DFT results

ZnGaAl2 (space group R3m, #160) was studied in r²SCAN+rVV10, where its G-modulus equals 22 GPa and its Young's modulus equals 61 GPa.
BiSbSe3S (space group Cm) (temperature: 300) was studied in r²SCAN+rVV10, where its r2SCAN BTE lattice thermal conductivity along c at 300 K equals 0.55 W m⁻¹ K⁻¹.
Within r²SCAN, the (10-12) surface of AlZr3N2 (space group P63/mmc) is found to have a work function Φ of 3.3 eV.
V6IrSi (space group Pm-3, #200) was studied in r²SCAN, where its mean atomic volume equals 13 Å3/atom.
HgPd3Au4Po4Te6 (space group C2/m, #12) was studied in r²SCAN, where its net spin moment equals 0.0 Bohr magnetons per atom.
Ta4C3SCl (space group R3m) was studied in r²SCAN, where its net spin moment equals 0.0 Bohr magnetons per atom.
Within r²SCAN, KTaMoO6 (space group P3, #143) is found to have a bulk modulus B of 52 GPa.
Sr6MgNiAg4 (space group Amm2, #38) was studied in r²SCAN, where its G-modulus equals 13 GPa and its Young's modulus equals 35 GPa.
Within r²SCAN, Tl2Ti2O7 (space group C2/m, #12) is found to have a heat of formation of -2.1 eV atom⁻¹.
The (102) surface of Li5ErO4 (space group P2/c) was studied in r²SCAN, where its E_surf equals 0.8 J m-2.
Within G0W0 with spin-orbit coupling, BaTa2O6 (space group P4/mmm, #123) is found to have a calculated energy gap of 3.9 eV. As measured, BaTa2O6 (orthorhombic) has a band gap of 4.1 eV.
Within r²SCAN, PrAu2Al3 (space group P6/mmm, #191) is found to have a bulk modulus B of 110 GPa.
Within r²SCAN+rVV10, TaV2Te6 (space group C2/m, #12) is found to have a density ρ of 7.17 g cm⁻³, a decomposition energy (negative if stable) of 51 meV atom⁻¹, an E_coh of 4.11 eV atom⁻¹ and an electronic density of states at the Fermi level N(E_F) of 0.33 per eV per atom.
Within r²SCAN, CaHf(BO3)2 (space group R-3) (remark: without LO-TO splitting) is found to have a highest optical phonon frequency at Γ of 1252 cm-1.
Within r²SCAN with independent particles and HSE06's gap, at 589 nm, Hg2MoO4 (space group Pc, #7) is found to have a birefringence at 589 nm (if below the direct band gap) of 0.543 and a refractive index n at 589 nm (below the direct band gap) of 2.52.
BiInSnGeTe6 (space group R3, #146) was studied in HSE, where its calculated E_g (direct) equals 1.42 eV.
KAcO2 (space group P21/c, #14) (temperature: 300) was studied in Boltzmann equation in PET-MAD, on a structure that the potential relaxed and DFT didn't, where its κ_C/(κ_P + κ_C) at 300 K (phonon BTE, ML potential) equals 8.00 %, its four-phonon scattering fraction for heat-carrying phonons at 300 K (BTE, MLIP) equals 7.0 %, its MFP below which phonons contribute 50% of κ_lat at 300 K (ML potential, BTE) equals 29.9 nm, its BTE-calculated a-axis lattice thermal conductivity κ_L at T = 300 K using a machine learning potential (MLP) equals 2.00 W m⁻¹ K⁻¹, its lattice thermal conductivity along the b axis at 300 K from the Boltzmann transport equation with a machine-learning potential equals 2.41 W m⁻¹ K⁻¹ and its c-axis lattice thermal conductivity at 300 K from the Boltzmann transport equation with a machine-learned potential equals 2.86 W m⁻¹ K⁻¹.
CdGa4As2Se4 (space group C222) was studied in r²SCAN+rVV10, where its bulk modulus B equals 49 GPa.
LiZrPdIn (space group F-43m) (temperature: 300, mass of: Zr, mass: 178.5) was studied in Boltzmann equation in r²SCAN, with Zr's mass set to 178.5, where its average lattice thermal conductivity at 300 K (BTE, r2SCAN) with the atomic mass of one element changed equals 10.89 W m⁻¹ K⁻¹, its lattice thermal conductivity along the most conductive direction at 300 K (BTE, r2SCAN, atomic mass of one element changed) equals 10.89 W m⁻¹ K⁻¹, its r2SCAN BTE phonon thermal conductivity κ_ph in the direction of poorest heat conduction at 300 K, with one element assigned a different mass equals 10.89 W m⁻¹ K⁻¹, its r2SCAN-BTE phonon thermal conductivity anisotropy factor (highest/lowest direction) at 300 K after changing the atomic mass of one element equals 1.00, its isotopically pure average lattice thermal conductivity at 300 K (r2SCAN, BTE, one element's mass changed) equals 12.02 W m⁻¹ K⁻¹ and its average phonon linewidth-to-frequency ratio at 300 K from the r2SCAN Boltzmann transport equation with the mass of one element modified equals 0.51 %.
Within Boltzmann equation in r²SCAN+U, with Pt's mass set to 47.9, Pt2TiO6 (space group P42/mnm, #136) (temperature: 300, mass of: Pt, mass: 47.9) is found to have a directionally averaged κ_L at 300 K from the r2SCAN+U phonon BTE with one element's mass altered of 31.89 W m⁻¹ K⁻¹, a lattice thermal conductivity along the most conductive direction at 300 K from the Boltzmann transport equation (r2SCAN+U, atomic mass of one element changed) of 37.30 W m⁻¹ K⁻¹, a minimum over directions of the lattice thermal conductivity κ_l at 300 K from r2SCAN+U Boltzmann transport with mass substitution on one element of 29.19 W m⁻¹ K⁻¹, a r²SCAN+U Boltzmann-transport phonon thermal conductivity anisotropy factor (maximum/minimum) at 300 K with one element's atomic mass altered of 1.28, an isotopically pure κ_lat at 300 K (orientational average, phonon BTE, r²SCAN+U, mass substitution on one element) of 32.35 W m⁻¹ K⁻¹ and an average frequency-normalised phonon broadening at 300 K from Boltzmann transport in r2SCAN+U with a modified mass for one element of 0.74 %.
BaPd2O3 (space group I41/amd, #141) (temperature: 900, bands: hse06, carriers: electrons, doping: 19) was studied in strained cells' levels (r²SCAN, without spin-orbit coupling), where its deformation potential constant E_1 for electrons equals 3.3 eV.
La2Pt2O7 (space group Fd-3m, #227) (temperature: 300) was studied in r²SCAN, where its r2SCAN BTE lattice thermal conductivity along c at 300 K equals 13.04 W m⁻¹ K⁻¹.
Within HSE06+D3, CsBr3 (space group P63/mmc, #194) is found to have a calculated E_g (direct) of 1.45 eV, a calculated E_g (with SOC) of 1.42 eV, a density ρ of 4.60 g cm⁻³ and a decomposition energy (negative if stable) of 66 meV atom⁻¹.
Within the Bethe-Salpeter equation (on r²SCAN's bands, from G0W0's gap), BaMg2WN4 (space group I-42m, #121) is found to have a calculated first bright exciton energy (based on the G0W0 gap) of 3.54 eV.
Within r²SCAN, BeSiP2 (space group Pca21, #29) is found to have a G-modulus of 76 GPa and a Young's modulus of 181 GPa.
Within HSE, Zn3SiAs2Se2 (space group P-4m2, #115) is found to have a calculated energy gap of 1.4 eV.
LiLuO2 (space group R-3m, #166) was studied in HSE (remark: without LO-TO splitting), where its highest optical phonon frequency at Γ equals 524 cm-1.
Within r²SCAN0, Y3ScO6 (space group R-3) is found to have a heat of formation of -3.9 eV atom⁻¹.
Within r²SCAN+rVV10, ZnBe4Te5 (space group I-4m2, #119) (temperature: 300) is found to have a r2SCAN BTE lattice thermal conductivity along c at 300 K of 15.15 W m⁻¹ K⁻¹.
Within r²SCAN with the coupling to phonons, LiPdGe (space group P63/mmc, #194) (spin-orbit: if heavy) is found to have a γ (r2SCAN, with SOC correction if any) of 4.43 mJ/(mol K²).
Within linear response in r²SCAN, ordered Hf0.5Ti0.5Pt3 (space group P63/mmc, #194) is found to have a λ_ep (r2SCAN) of 0.080.
Within HSE, Cs2ZnGeTe4 (space group C2/c, #15) is found to have a calculated energy gap of 1.2 eV.